Crystal & Space group & Case & Method & Volume [Å³/atom] \\
\hline
Mo3 Si2 V3 & #155 & - & DFT (r2SCAN) & 13.6 \\
Ag2 Cd1 Ge1 S3 Se1 & #8 & - & MACE-MPA-0 (machine-learned potential) & 24.6 \\
In1 N6 Sc5 & #123 & - & DFT-PBEsol & 11.4 \\
CdZnSe2 & P3m1 & -2.4% biaxial strain in the (0001) plane & Stillinger-Weber (force field) & 24.3 \\
PbHg2ZnTe4 & R3m & - & SOGGA & 34.8 \\
N3 Zr4 & #166 & - & DFT (r2SCAN) & 13.9 \\
Au1 Ni8 Pd1 Sn2 & #2 & at 2.5 GPa & DFT (r2SCAN) & 12.7 \\
Ag8 Fe1 & #139 & - & EAM (force field) & 16.6 \\